DFT results

Formula  Symmetry  Theory  Remark  Result  lab value
AlTa6GeC4  P-6m2, no. 187  DFT (PBEsol)  -  volume per atom 13.0 Å³ per atom  -
η-MgZn2  P63/mmc  DFT (PBE)  doubtful: it includes the strain energy of another functional's geometry  formation energy -0.13 eV/atom  formation enthalpy -32.7 kJ/mol (MgZn2 type (C14), 298 K)